{"formula": "clean W(110) surface", "case": "HfI4 adsorbed on a full inhibitor layer of butanethiol (bound by BuSH → C4H9* + S* + ½ H2; 2.7 per nm²), supercell area of 1.48 nm²", "xc": "r2SCAN+rVV10", "shortest distance from the molecule's Hf to an inhibitor's S [Å]": 2.71, "height of the precursor's Hf above the undisturbed layer's top heavy atom [Å]": 0.0, "net Bader charge of the adsorbed molecule [e]": -0.04}